First-principles data

Mo-O hydrolysis step in acidic wet etching of MoO3 (modeled by the MoO2(OH)-OMoO2OH cluster) with aqueous H3O⁺, reactants plus 3 explicit H2O, etchant conc. 1 M, hydrolysis route by r²SCAN-D4/SMD//B3LYP-D4 (remark: this method missed its lab check; in ωB97M-V/SMD it lies below a neighboring minimum, so is no barrier from that side; probably too high, as the hydronium must stay beside the bond; includes the metal's uptake of water; the metal may hold too few waters; forms with a further bridge, which can be much lower, were left out) -> activation free energy ΔG‡ for breaking the Mo-O bond at 25 °C (referenced to infinitely separated reactants) 47.7 kJ mol⁻¹
aqueous oxidation of the Si-H bond of SiH(SiH3)2-H (a cluster model of silicon) by H2O2 with HF, extra explicit H2O: 3, etchant: 1 M and preassociated, oxidation: single-step by ωB97M-V/C-PCM//B3LYP-D4 (remark: this method missed its lab check; probably too high, as this functional overestimates saddles with a long O-O bond) -> G_TS − ΣG(isolated reactants) (25 °C, Si-O and H-O formed, Si-H and O-O cleaved, 2 H transferred) 166.5 kJ mol⁻¹